DFT results

When the ligand transfer O* + TiF4 → O-TiF3* + F*, which hands F to a top Al atom (originally bonded to 3 O) on bare alpha-Al2O3(0001) (1.37 nm² slab cell) is calculated with HSE06-D3(BJ)//r2SCAN+rVV10 (remark: not checked against measurements; a higher saddle may lie on the way), the activation barrier (from the adsorbed state) is 0.10 eV, the transition-state energy (relative to the separated reactants) is -4.27 eV and the reverse barrier is 0.15 eV.
When randomly distributed substitutional As on Ir sites in iridium (Ir) (space group Fm-3m) (defect-to-lattice-site ratio 2.9:100) is calculated with DFT (PBEsol), the root-mean-square displacement of the atoms from their lattice sites is 0.02 Å and the largest principal strain against the perfect crystal at equal volume (in any cell, uncertain by up to 2 points) is 0.1 %.
We ran rev-vdW-DF2 on an ordered monolayer of the amine C4H11N (R-NH2 → RNH2*, R = butyl) on bare MgO(100) surface (coverage 4.55 molecules nm⁻², 2 per surface cell) and found that its number of gauche bonds in the tails is 0 per cell, its mean number of bonds to the surface is 1 per molecule and its mean bond length from the molecule's N to the surface's Mg is 2.35 Å.
We ran r2SCAN+rVV10 on the reaction GeCl3* → GeCl2* + Cl* (decomposition of an adsorbed fragment; the group's Cl moves to a surface Si atom that is two bonds from its site, and its Ge atom bonds to a surface Si atom that is two bonds from its site) at the two atoms of one dimer (Si-GeCl3 and Si-Cl) on (001)-(2×1) surface of Si, clean away from the reaction site (in-plane supercell area 2.36 nm²) (remark: the path was followed in a higher electronic state; the surface rearranged as it relaxed) and found that its length of the new Cl-Si bond in the product is 2.07 Å and its length of the new Ge-Si bond in the product is 2.50 Å.
When the reaction Sr* + 2 F* + 2 Hacnac(g) → Sr vacancy + Sr(acnac)2(g) + 2 HF(g) (acnac = 4-iminopent-2-en-2-olate) at a top Sr atom (originally bonded to 7 F) on (111) facet of SrF2 (1.29 nm² slab cell) is calculated with HSE06-D3(BJ)//r2SCAN+rVV10 (remark: r2SCAN+rVV10 missed its lab check on which materials etch), the overall reaction energy per atom removed is 6.49 eV.
We ran r2SCAN+rVV10 on a Cl atom (in Cl4W; bonded to W, and to 2 Ru of the surface; Cl-W 2.75 Å, Cl-surface Ru 2.52 Å) of reacted WCl6 (split into Cl4W (on O and Ru) and 2 × Cl (on Ru)) on Ru(0001) surface with a 1/4 ML p(2×2) oxygen adlayer in hcp hollow sites (adsorbed at an areal density of 0.99/nm²) (remark: other products may be lower) and found that its height above the adsorbate-free surface's top heavy atom is 1.0 Å.
When Zn_6 on low-temperature (α) cristobalite SiO2(101), 4.9 F·nm⁻² (unreacted adsorbed state) is calculated with rev-vdW-DF2 (remark: the same calculation in r2SCAN+rVV10 missed its lab check; a larger cell may hold a lower, longer shape; the flat form isn't level), the energy of the heaped or upright form less the flat-lying form is -0.32 eV.
When a C vacancy in the core of a perfect screw dislocation in silicon carbide (SiC) (space group F-43m) (Burgers vector 1/2⟨110⟩, line along ⟨110⟩, core structure: glide set, reconstructed with a double period, one defect per 12.3 Å of line) is calculated with r2SCAN meta-GGA (remark: not checked against measurements), the transition level above the bulk valence band (+2/+1, at the core) is 0.68 eV, the transition level above the bulk valence band (+1/0, at the core) is 1.05 eV, the transition level above the bulk valence band (0/-1, at the core) is 1.68 eV, the transition level above the bulk valence band (+2/+1, in the bulk) is 1.31 eV and the transition level above the bulk valence band (+1/0, in the bulk) is 1.53 eV.
When the reaction Hf(CH3)Cp2* → HfCp2* + CH3* on Si-terminated HfSi(210) (axes b < c < a) is calculated with optB88-vdW//rev-vdW-DF2 (remark: the same calculation in rev-vdW-DF2 missed its lab check), the activation barrier from the adsorbed reactant is 0.93 eV.
When diffusion of the pair of substitutional Cu and a vacancy on Ti sites along the Σ13 (510)[001] symmetric tilt grain boundary in rock-salt TiN is calculated with DFT (PBEsol) (remark: not checked against measurements), the migration barrier (along [001]) is 2.83 eV, the migration barrier (along [1-50]) is 3.41 eV, the migration barrier in the easiest direction minus the bulk's is -0.16 eV and the migration barrier in the easiest direction minus the bulk's, plus the segregation energy is -1.45 eV.
We ran HSE06 on r2SCAN geometries on a Zn atom (neighbours O at 1.97, 1.97, 2.01 and 2.10 Å; nearest metal Ga at 3.11 Å; 3.7 Å from the defect) at an O vacancy with one H 3.9 Å away (charge 0; as H on metal; the missing O was bonded to 2 Ga and 1 Zn; the metals nearest to the vacant site are Zn at 1.4 Å, Ga at 1.9 Å, Ga at 2.3 Å, Zn at 3.1 Å and Zn at 3.7 Å) in a-InGaZnO (In:Ga:Zn = 1:3:2) (remark: not checked against measurements; a learned potential made the glass; the isotropic part lacks core polarization; this form is never the stable one in HSE06) and found that its isotropic ⁶⁷Zn hyperfine coupling is 11.4 MHz, its principal ⁶⁷Zn hyperfine value (smallest in size) is 10.5 MHz, its principal ⁶⁷Zn hyperfine value (middle in size) is 10.6 MHz and its principal ⁶⁷Zn hyperfine value (largest in size) is 13.0 MHz.
We ran HSE06-D3(BJ)//r2SCAN+rVV10 on the reaction Cu(CNCH3)* + Cl* → Cu vacancy + CuCl(CNCH3)(g) at a top Cu atom (originally bonded to 3 Cl) on (110) facet of CuCl (1.60 nm² slab cell) (remark: not checked against measurements; the whole slab distorted, so it may not be the real surface) and found that its desorption energy of the etch product is 1.94 eV.
When the ligand transfer F* + SOCl2 → Cl* + SOFCl, which hands Cl to a top Zr atom (originally bonded to 6 F) on β-ZrF4 (100) surface (1.54 nm² slab cell) is calculated with RPBE//r2SCAN+rVV10 (remark: r2SCAN+rVV10 missed its lab check on barriers; a higher saddle may lie on the way; a lower path may exist), the activation barrier (from the adsorbed state) is 0.78 eV, the transition-state energy (relative to the separated reactants) is 1.11 eV, the reverse barrier (from the adsorbed products) is 0.10 eV and the overall barrier (largest rise from any state to a later one, desorption included) is 1.11 eV.
We ran RPBE//r2SCAN+rVV10 on the etch step (*As)2(*AsH)InBr → the surface without it + InBr(g) (InBr leaving; once the site has reacted with 1 HBr) on bare InAs(110) (1.57 nm² cell) (remark: not checked against measurements; the saddle covers only part of the step) and found that its activation barrier is 1.68 eV and its overall barrier (largest rise from any state to a later one, desorption included) is 1.68 eV.
We ran r2SCAN on HSE06 geometries on the carbon–magnesium complex (C_{B}–Mg_{B}) in hexagonal boron nitride (charge state +1, total spin S = 1/2, near-C1 symmetry, experimental lattice constants) and found that its net spin on all the B atoms is 0.02 electrons, its net spin on all the C atoms is 0.00 electrons, its net spin on all the Mg atoms is 0.00 electrons and its net spin on all the N atoms is 0.98 electrons.
When a substitutional platinum impurity in cubic diamond (carbon) (charge -1, spin 3/2, about Td symmetry, nucleus: Pt with 4 C at 1.88 Å, part of the defect and with the most spin) is calculated with DD-PBE0 on HSE06 geometries (remark: transition-metal guests' couplings missed their lab check; the orbital term is left out, and may be large), the axial ¹⁹⁵Pt hyperfine coupling b (A∥ = a + 2b) is 0.00 MHz.
When the aqueous reaction HF + C2H8O2Si2 (SMILES O[Si]1(O)C[SiH2]C1) → SiF(OH)2(CH2SiH2CH3) (pure water as a continuum only, non-dissociated solutes at 1 mol/L) is calculated with LC-ωPBE-D3(BJ)/SMD//B3LYP-D4 (remark: checked against only a few measurements; the continuum hydrates HF too weakly), the Gibbs energy of reaction at 25 °C is -188.6 kJ/mol.
We ran r2SCAN meta-GGA on a C vacancy near the interface of nitrided SiO2 on the polar faces of 4H-SiC (0.8 Å into the 4H-SiC from interface 2, the C face, (000-1), of 4H-SiC against nitrided SiO2, at a site bonded to 1 O + 3 Si) (remark: one site in one model; shallow levels aren't counted; the defect moves or rebonds away from this site) and found that its stable charge with the Fermi level at the VBM of 4H-SiC is 2 e and its stable charge with the Fermi level at the CBM of 4H-SiC is 0.00 e.
We ran r2SCAN meta-GGA on Be on Al's site next to a vacancy of Al in wurtzite AlN (space group P63mc) (in its lowest form at each charge) (remark: the spin is unsure; not checked against measurements) and found that its relaxation volume (charge -1, Fermi level at the valence band top) is -0.4 Å³, its relaxation volume (charge -1, Fermi level at the conduction band bottom) is -7.2 Å³, its slope of the formation energy with tensile biaxial strain in the (001) plane (charge -1, Fermi level at the valence band top) is -106 meV/%, its slope of the formation energy with tensile strain under uniaxial stress along [100] (charge -1, Fermi level at the valence band top, minimum over orientations) is -55 meV/% and its slope of the formation energy with tensile strain under uniaxial stress along [100] (charge -1, Fermi level at the valence band top, maximum over orientations) is -22 meV/%.
We ran DD-PBE0 on HSE06 geometries on the fluorine–zirconium complex (F_{O}–Zr_{La}) in A-lanthanum oxide (charge +1, spin 1/2, on the O site with 6 La at a mean 2.73 Å, about C1 symmetry, nucleus: La with 7 O at 2.31 to 2.80 Å, 3.73 Å from the atom with the most spin) (remark: hardly checked against measurements for such a metal; the isotropic part lacks core polarization) and found that its isotropic ¹³⁹La hyperfine coupling a is 50.0 MHz and its axial ¹³⁹La hyperfine coupling b (A∥ = a + 2b) is -0.98 MHz.
When the silicon–hydrogen complex (Si_{Hf}–H_{i}) in ordered Hf0.5Zr0.5O2 (space group Pc) (polar orthorhombic phase, Hf and Zr in alternate (001) planes, charge 0, spin 1/2, about C1 symmetry, nucleus: O with 1 Si at 1.64 Å, 1 Hf at 2.12 Å and 1 Zr at 2.26 Å, 1.64 Å from the atom with the most spin) is calculated with DD-PBE0 on HSE06 geometries (remark: this charge is never the stable one), the isotropic ¹⁷O hyperfine coupling a is -26.5 MHz, the axial ¹⁷O hyperfine coupling b (A∥ = a + 2b) is -5.77 MHz, the quadrupole coupling eQVzz/h of ¹⁷O is 3.17 MHz and the net spin on the atom (in its Voronoi cell) is 0.033 electrons.
We ran RPBE on rescaled rev-vdW-DF2 geometries on an adsorbed N atom on NiAl(100) with Al termination (1.5 N atoms per nm², energetically preferred site) (remark: the same calculation in rev-vdW-DF2 missed its lab check on pure metals; the clean slab may be magnetic) and found that its adsorption energy (N taken from gaseous NH3 minus 3/2 H2, negative if exothermic) is -0.10 eV.
When the reaction N-SiH2(NEt2)* + NH2 → N-SiH2(NEtCHMe)* + NH3 (hydrogen abstraction by a radical; following N-H* + SiH2(NEt2)2 → N-SiH2(NEt2)* + HNEt2; the grafted Si is bonded to one NH of the surface) on β-phase Si3N4(0001) at coverages of 6.0 NH2 nm⁻² and 6.0 NH nm⁻² (A_cell = 1.50 nm²) is calculated with HSE06-D3(BJ)//r2SCAN+rVV10, the computed gap of the thin slab with its surface states (before the step) is 4.20 eV, the highest occupied level of the slab (before the step, relative to vacuum) is -4.97 eV, the lowest unoccupied level of the slab (before the step, relative to vacuum) is -0.77 eV, the computed gap of the thin slab with its surface states (at the transition state) is 2.43 eV, the computed gap of the thin slab with its surface states (after the step, with any gaseous product gone) is 2.75 eV and the highest occupied level of the slab (after the step, with any gaseous product gone, relative to vacuum) is -3.66 eV.
When W-O bond breaking by acid hydrolysis (H3O⁺, aqueous) in the WO2(OH)-OWO2OH cluster model of WO3 (no additional explicit H2O molecules, 1 mol/L etchant, hydrolytic route) is calculated with PBE0-D3(BJ)/SMD//B3LYP-D4 (remark: this method missed its lab check; the change with temperature is unreliable; rough, as its top isn't a saddle; the metal has fewer neighbors than in many solids, so may react far more easily than its film; the metal may hold too few waters; with so few waters the barrier may be far off; ωB97M-V's barriers on metals are below measured ones; forms with a further bridge, which can be much lower, were left out), the log10 of the Eyring rate per bond in s⁻¹ (80 °C, 1 mol/L of etchant) is 7.3 and the log10 of the Eyring rate per bond in s⁻¹ (160 °C, 1 mol/L of etchant) is 8.4.
When an O atom (neighbours Ga at 1.89 Å (which has 4 O), Zn at 2.00 Å (4 O), Ga at 2.03 Å (5 O), In at 2.24 Å (6 O)) in a-InGaZnO (In:Ga:Zn = 2:2:1) (non-defective cell, melt-quench realization 7, spectrum broadened by 1 eV, photon energies calibrated using the experimental ZnO peak) is calculated with r2SCAN with a full core hole (remark: not checked against measurements; a learned potential made the glass), the peak cross-section of the O K-edge absorption (1st of 3 peaks) is 1.23 Mb, the peak cross-section of the O K-edge absorption (2nd of 3 peaks) is 0.80 Mb and the peak cross-section of the O K-edge absorption (3rd of 3 peaks) is 0.46 Mb.
We ran transition-state theory with Eckart tunneling on ωB97M-V//ωB97X-D3(BJ) on the gas-phase oxidative addition Ru(C2H5)Cp(CO) + PH3 → RuH(C2H5)(PH2)Cp(CO) (remark: this method missed its lab check on rates; overstated, as the saddle lies below the reactants; may be far slower at low pressure) and found that its log10 of the reaction probability per collision (100 °C, high-pressure limit) is -5.4, its log10 of the reaction probability per collision (200 °C, high-pressure limit) is -5.2, its log10 of the reaction probability per collision (300 °C, high-pressure limit) is -5.0 and its log10 of the reaction probability per collision (400 °C, high-pressure limit) is -4.9.
When a C atom (in C4H10AlO; bonded to 3 H and Al) of the adsorbed product of the step AlMe2(OiPr) → AlMe(OiPr)* + Me* on clean W(110) (adsorbed at an areal density of 0.88/nm²) is calculated with RPBE ΔSCF on r2SCAN+rVV10 geometries (remark: its lab check passed, but had no case like this; the product may have lower forms; a charge-transfer final state, so the main line may lie higher), the core-level C 1s binding energy (from the Fermi level, calibrated to one measured line) is 283.65 eV.
When Ge on Y's site next to Zr on Y's site in cubic Y2O3 (space group Ia-3) (charge 0, on the Y site with 6 O at 2.28 Å and the Y site with 6 O at 2.25 to 2.33 Å) is calculated with r2SCAN meta-GGA (remark: such values missed their lab check, which had only other elements), the initial-state Y 3d binding-energy shift from the perfect crystal (one atom 2.9 Å from the defect's centre) is 0.27 eV, the initial-state Y 3d binding-energy shift from the perfect crystal (one atom 3.4 Å from the defect's centre) is -0.01 eV, the initial-state Y 3d binding-energy shift from the perfect crystal (one atom 4.4 Å from the defect's centre) is -0.23 eV, the initial-state Y 3d binding-energy shift from the perfect crystal (one atom 4.5 Å from the defect's centre) is -0.02 eV, the initial-state Y 3d binding-energy shift from the perfect crystal (one atom 4.6 Å from the defect's centre) is -0.22 eV and the initial-state Y 3d binding-energy shift from the perfect crystal (one atom 5.2 Å from the defect's centre) is 0.05 eV.
When an iron interstitial in rutile magnesium fluoride is calculated with HSE06 hybrid DFT (remark: a lower state may be missing; less sure for a partly filled d or f shell; the host's gap may be too narrow; the guest may have taken a host atom's site; this method missed its lab check), the transition level above valence band (+1/-1) is 8.19 eV and the transition level below conduction band (+1/-1) is 1.28 eV.
When an O atom (in OH; bonded to H, and to Pd of the surface; accepting an H bond from O) of reacted H2O2 (split into 2 × OH (on Pd)) on clean Pd(111) (adsorbed at an areal density of 0.95/nm²) is calculated with r2SCAN+rVV10 (remark: other products may be lower), the bond length O-H is 0.96 Å, the bond length O-Pd (to the surface) is 2.00 Å, the hydrogen-bond length from H to its acceptor (accepted from O) is 1.63 Å and the height above the adsorbate-free surface's top heavy atom is 2.0 Å.
We ran r2SCAN with a full core hole on an O atom (neighbours Ga at 1.83 Å (which has 4 O), Zn at 1.93 Å (4 O), Zn at 1.94 Å (4 O)) in amorphous In-Ga-Zn oxide (In:Ga:Zn = 1:1:4) (defect-free, quenched sample 5, 1 eV broadening, energy scale calibrated to ZnO's measured peak) (remark: such values missed their lab check; a learned potential made the glass) and found that its onset of the O K-edge absorption (where the cross-section reaches 0.25 Mb) is 532.13 eV, its centroid of the O K-edge absorption (over 528 to 548 eV) is 538.75 eV, its peak energy of the O K-edge absorption (1st of 3 peaks) is 535.0 eV, its peak energy of the O K-edge absorption (2nd of 3 peaks) is 540.7 eV and its peak energy of the O K-edge absorption (3rd of 3 peaks) is 547.3 eV.
We ran r2SCAN meta-GGA on an O atom (bonded to 2 Ga and 2 Zn; 2.93 Å from the defect) at interstitial H (charge -1; as H on metal; nearest metals Zn at 1.8 Å, In at 1.8 Å, In at 2.7 Å, Zn at 3.3 Å and Zn at 3.3 Å) in a-InGaZnO (In:Ga:Zn = 3:2:1) (remark: such values missed their lab check; a learned potential made the glass; usually not the lowest form at this charge) and found that its quadrupole coupling C_Q of ¹⁷O is 3.95 MHz and its field-gradient asymmetry η is 0.45.